DFT results

- slab of Pca2_1 Hf0.5Zr0.5O2(001) in contact on both sides with the Si face of short-circuited CoSi2(001) electrodes, 8 cation planes thick, ordered alloy, fluorite-type CoSi2 strained to fit the film, abrupt single-domain model, polarization counted from cubic fluorite, with 1/2 O added for each outermost cation at its top interface, polarized toward the top interface, planes counted from the interface that the polarization points away from: r²SCAN+rVV10 (remark: not checked against measurements; the electrode is strained by up to 5.1%) mean cation Bader charge q_Bader in cation plane 7 2.66 e, mean cation Bader charge q_Bader in cation plane 8 2.51 e
- a shorted capacitor of wurtzite Al0.67Sc0.33N (0001) between Ti-ended TiN(111) electrodes, 8 cation planes thick, ordered alloy with zigzag chains of the rarer cation, rock-salt TiN strained to fit the film, abrupt single-domain model, with Hf in place of all the outermost cations at its top interface, polarized toward the top interface, planes counted from the interface that the polarization points away from: r²SCAN+rVV10 (remark: not checked against measurements; the electrode is strained by up to 5.6%) mean cation Bader charge q_Bader in cation plane 7 2.02 e, mean cation Bader charge q_Bader in cation plane 8 1.34 e